Relaxed structures from a DFT study of PtAl2 (Fm-3m); fluorite-type structure, under a constant hydrostatic pressure of 8 GPa, in shear on (001) along [110]

They can include metastable forms, forms that only their symmetry keeps from distorting, and reference structures, such as a clean host or a free molecule. Many lattices were held, and may come from another functional.

The crystal (PtAl2), relaxed in r2SCAN with the lattice free, under a hydrostatic pressure of 8 GPa:
{"group": "Fm-3m", "cell": {"a": 5.801}, "sites": [["Al", "8c", 0.25, 0.25, 0.25], ["Pt", "4a", 0, 0, 0]]}

The crystal (PtAl2), relaxed in r2SCAN with its shear strain held at 1.4% and its other strains free, under a hydrostatic pressure of 8 GPa:
{"group": "C2/m", "cell": {"a": 7.057, "b": 4.102, "c": 4.102, "beta": 124.73}, "sites": [["Al", "4i", 0.25, 0.5, 0.253], ["Pt", "2a", 0, 0, 0]]}

The crystal (PtAl2), relaxed in r2SCAN with its shear strain held at 3.5% and its other strains free, under a hydrostatic pressure of 8 GPa:
{"group": "C2/m", "cell": {"a": 6.985, "b": 4.104, "c": 4.104, "beta": 123.95}, "sites": [["Al", "4i", 0.2497, 0.5, 0.2576], ["Pt", "2a", 0, 0, 0]]}

The crystal (PtAl2), relaxed in r2SCAN with its shear strain held at 7% and its other strains free, under a hydrostatic pressure of 8 GPa:
{"group": "C2/m", "cell": {"a": 6.856, "b": 4.111, "c": 4.113, "beta": 122.73}, "sites": [["Al", "4i", 0.249, 0.5, 0.2648], ["Pt", "2a", 0, 0, 0]]}

The crystal (PtAl2), relaxed in r2SCAN with its shear strain held at 10.5% and its other strains free, under a hydrostatic pressure of 8 GPa:
{"group": "C2/m", "cell": {"a": 6.711, "b": 4.124, "c": 4.139, "beta": 121.73}, "sites": [["Al", "4i", 0.2483, 0.5, 0.2724], ["Pt", "2a", 0, 0, 0]]}

The crystal (PtAl2), relaxed in r2SCAN with its shear strain held at 14% and its other strains free, under a hydrostatic pressure of 8 GPa:
{"group": "C2/m", "cell": {"a": 6.556, "b": 4.138, "c": 4.171, "beta": 120.82}, "sites": [["Al", "4i", 0.2471, 0.5, 0.28], ["Pt", "2a", 0, 0, 0]]}

The crystal (PtAl2), relaxed in r2SCAN with its shear strain held at 17.5% and its other strains free, under a hydrostatic pressure of 8 GPa:
{"group": "C2/m", "cell": {"a": 6.384, "b": 4.159, "c": 4.213, "beta": 120.06}, "sites": [["Al", "4i", 0.2451, 0.5, 0.2872], ["Pt", "2a", 0, 0, 0]]}

The crystal (PtAl2), relaxed in r2SCAN with its shear strain held at 21% and its other strains free, under a hydrostatic pressure of 8 GPa:
{"group": "C2/m", "cell": {"a": 6.209, "b": 4.182, "c": 4.252, "beta": 119.25}, "sites": [["Al", "4i", 0.2421, 0.5, 0.2937], ["Pt", "2a", 0, 0, 0]]}

The crystal (PtAl2), relaxed in r2SCAN with its shear strain held at 24.5% and its other strains free, under a hydrostatic pressure of 8 GPa:
{"group": "C2/m", "cell": {"a": 6.012, "b": 4.219, "c": 4.291, "beta": 118.52}, "sites": [["Al", "4i", 0.2377, 0.5, 0.2993], ["Pt", "2a", 0, 0, 0]]}

The crystal (PtAl2), relaxed in r2SCAN with its shear strain held at 28% and its other strains free, under a hydrostatic pressure of 8 GPa:
{"group": "C2/m", "cell": {"a": 5.812, "b": 4.245, "c": 4.336, "beta": 117.81}, "sites": [["Al", "4i", 0.2328, 0.5, 0.3054], ["Pt", "2a", 0, 0, 0]]}

The crystal (PtAl2), relaxed in r2SCAN with its shear strain held at 32.37% and its other strains free, under a hydrostatic pressure of 8 GPa:
{"group": "C2/m", "cell": {"a": 5.496, "b": 4.314, "c": 4.391, "beta": 117.21}, "sites": [["Al", "4i", 0.2213, 0.5, 0.3125], ["Pt", "2a", 0, 0, 0]]}

The crystal (PtAl2), relaxed in r2SCAN with its shear strain held at 30.53% and its other strains free, under a hydrostatic pressure of 8 GPa:
{"group": "C2/m", "cell": {"a": 5.658, "b": 4.269, "c": 4.369, "beta": 117.33}, "sites": [["Al", "4i", 0.228, 0.5, 0.3091], ["Pt", "2a", 0, 0, 0]]}

The crystal (PtAl2), relaxed in r2SCAN with its shear strain held at 31.5% and its other strains free, under a hydrostatic pressure of 8 GPa:
{"group": "C2/m", "cell": {"a": 5.589, "b": 4.284, "c": 4.378, "beta": 117.16}, "sites": [["Al", "4i", 0.2254, 0.5, 0.3105], ["Pt", "2a", 0, 0, 0]]}

The crystal (PtAl2), relaxed in PBEsol with the lattice free, under a hydrostatic pressure of 8 GPa:
{"group": "Fm-3m", "cell": {"a": 5.796}, "sites": [["Al", "8c", 0.25, 0.25, 0.25], ["Pt", "4a", 0, 0, 0]]}

The crystal (PtAl2), relaxed in PBEsol with its shear strain held at 1.4% and its other strains free, under a hydrostatic pressure of 8 GPa:
{"group": "C2/m", "cell": {"a": 7.051, "b": 4.099, "c": 4.099, "beta": 124.73}, "sites": [["Al", "4i", 0.25, 0.5, 0.2531], ["Pt", "2a", 0, 0, 0]]}

The crystal (PtAl2), relaxed in PBEsol with its shear strain held at 3.5% and its other strains free, under a hydrostatic pressure of 8 GPa:
{"group": "C2/m", "cell": {"a": 6.978, "b": 4.1, "c": 4.102, "beta": 123.96}, "sites": [["Al", "4i", 0.2498, 0.5, 0.2577], ["Pt", "2a", 0, 0, 0]]}

The crystal (PtAl2), relaxed in PBEsol with its shear strain held at 7% and its other strains free, under a hydrostatic pressure of 8 GPa:
{"group": "C2/m", "cell": {"a": 6.848, "b": 4.109, "c": 4.11, "beta": 122.75}, "sites": [["Al", "4i", 0.249, 0.5, 0.265], ["Pt", "2a", 0, 0, 0]]}

The crystal (PtAl2), relaxed in PBEsol with its shear strain held at 10.5% and its other strains free, under a hydrostatic pressure of 8 GPa:
{"group": "C2/m", "cell": {"a": 6.7, "b": 4.123, "c": 4.135, "beta": 121.76}, "sites": [["Al", "4i", 0.2481, 0.5, 0.2727], ["Pt", "2a", 0, 0, 0]]}

The crystal (PtAl2), relaxed in PBEsol with its shear strain held at 14% and its other strains free, under a hydrostatic pressure of 8 GPa:
{"group": "C2/m", "cell": {"a": 6.543, "b": 4.14, "c": 4.168, "beta": 120.87}, "sites": [["Al", "4i", 0.2468, 0.5, 0.2803], ["Pt", "2a", 0, 0, 0]]}

The crystal (PtAl2), relaxed in PBEsol with its shear strain held at 17.5% and its other strains free, under a hydrostatic pressure of 8 GPa:
{"group": "C2/m", "cell": {"a": 6.36, "b": 4.164, "c": 4.213, "beta": 120.2}, "sites": [["Al", "4i", 0.2445, 0.5, 0.288], ["Pt", "2a", 0, 0, 0]]}

The crystal (PtAl2), relaxed in PBEsol with its shear strain held at 15.75% and its other strains free, under a hydrostatic pressure of 8 GPa:
{"group": "C2/m", "cell": {"a": 6.456, "b": 4.15, "c": 4.19, "beta": 120.5}, "sites": [["Al", "4i", 0.2458, 0.5, 0.2842], ["Pt", "2a", 0, 0, 0]]}

The crystal (PtAl2), relaxed in PBEsol with its shear strain held at 16.63% and its other strains free, under a hydrostatic pressure of 8 GPa:
{"group": "C2/m", "cell": {"a": 6.409, "b": 4.156, "c": 4.201, "beta": 120.34}, "sites": [["Al", "4i", 0.2452, 0.5, 0.2861], ["Pt", "2a", 0, 0, 0]]}

The crystal (PtAl2), relaxed in PBEsol with its shear strain held at 24.5% and its other strains free, under a hydrostatic pressure of 8 GPa:
{"group": "C2/m", "cell": {"a": 5.948, "b": 4.244, "c": 4.297, "beta": 118.92}, "sites": [["Al", "4i", 0.2353, 0.5, 0.3012], ["Pt", "2a", 0, 0, 0]]}

The crystal (PtAl2), relaxed in PBEsol with its shear strain held at 28% and its other strains free, under a hydrostatic pressure of 8 GPa:
{"group": "C2/m", "cell": {"a": 5.707, "b": 4.29, "c": 4.344, "beta": 118.48}, "sites": [["Al", "4i", 0.2281, 0.5, 0.3083], ["Pt", "2a", 0, 0, 0]]}

The crystal (PtAl2), relaxed in PBEsol with its shear strain held at 21% and its other strains free, under a hydrostatic pressure of 8 GPa:
{"group": "C2/m", "cell": {"a": 6.169, "b": 4.196, "c": 4.254, "beta": 119.49}, "sites": [["Al", "4i", 0.2409, 0.5, 0.2947], ["Pt", "2a", 0, 0, 0]]}

The crystal (PtAl2), relaxed in RPBE with the lattice free, under a hydrostatic pressure of 8 GPa:
{"group": "Fm-3m", "cell": {"a": 5.865}, "sites": [["Al", "8c", 0.25, 0.25, 0.25], ["Pt", "4a", 0, 0, 0]]}

The crystal (PtAl2), relaxed in RPBE with its shear strain held at 1.4% and its other strains free, under a hydrostatic pressure of 8 GPa:
{"group": "C2/m", "cell": {"a": 7.135, "b": 4.147, "c": 4.148, "beta": 124.73}, "sites": [["Al", "4i", 0.25, 0.5, 0.2532], ["Pt", "2a", 0, 0, 0]]}

The crystal (PtAl2), relaxed in RPBE with its shear strain held at 3.5% and its other strains free, under a hydrostatic pressure of 8 GPa:
{"group": "C2/m", "cell": {"a": 7.06, "b": 4.15, "c": 4.15, "beta": 123.97}, "sites": [["Al", "4i", 0.2498, 0.5, 0.2578], ["Pt", "2a", 0, 0, 0]]}

The crystal (PtAl2), relaxed in RPBE with its shear strain held at 7% and its other strains free, under a hydrostatic pressure of 8 GPa:
{"group": "C2/m", "cell": {"a": 6.928, "b": 4.158, "c": 4.159, "beta": 122.76}, "sites": [["Al", "4i", 0.2489, 0.5, 0.2652], ["Pt", "2a", 0, 0, 0]]}

The crystal (PtAl2), relaxed in RPBE with its shear strain held at 10.5% and its other strains free, under a hydrostatic pressure of 8 GPa:
{"group": "C2/m", "cell": {"a": 6.78, "b": 4.172, "c": 4.186, "beta": 121.78}, "sites": [["Al", "4i", 0.2482, 0.5, 0.2731], ["Pt", "2a", 0, 0, 0]]}

The crystal (PtAl2), relaxed in RPBE with its shear strain held at 14% and its other strains free, under a hydrostatic pressure of 8 GPa:
{"group": "C2/m", "cell": {"a": 6.621, "b": 4.188, "c": 4.22, "beta": 120.89}, "sites": [["Al", "4i", 0.2469, 0.5, 0.2808], ["Pt", "2a", 0, 0, 0]]}

The crystal (PtAl2), relaxed in RPBE with its shear strain held at 17.5% and its other strains free, under a hydrostatic pressure of 8 GPa:
{"group": "C2/m", "cell": {"a": 6.436, "b": 4.214, "c": 4.266, "beta": 120.22}, "sites": [["Al", "4i", 0.2446, 0.5, 0.2885], ["Pt", "2a", 0, 0, 0]]}

The crystal (PtAl2), relaxed in RPBE with its shear strain held at 21% and its other strains free, under a hydrostatic pressure of 8 GPa:
{"group": "C2/m", "cell": {"a": 6.242, "b": 4.246, "c": 4.308, "beta": 119.53}, "sites": [["Al", "4i", 0.2409, 0.5, 0.2953], ["Pt", "2a", 0, 0, 0]]}

The crystal (PtAl2), relaxed in RPBE with its shear strain held at 28% and its other strains free, under a hydrostatic pressure of 8 GPa:
{"group": "C2/m", "cell": {"a": 5.798, "b": 4.329, "c": 4.397, "beta": 118.36}, "sites": [["Al", "4i", 0.2291, 0.5, 0.3082], ["Pt", "2a", 0, 0, 0]]}

The crystal (PtAl2), relaxed in RPBE with its shear strain held at 24.5% and its other strains free, under a hydrostatic pressure of 8 GPa:
{"group": "C2/m", "cell": {"a": 6.027, "b": 4.289, "c": 4.35, "beta": 118.91}, "sites": [["Al", "4i", 0.2356, 0.5, 0.3016], ["Pt", "2a", 0, 0, 0]]}
